PBEsol predicts that MnOsIrGa [F-43m, No. 216] has a PBEsol saturation magnetization μ_0M_s of 0.00 T.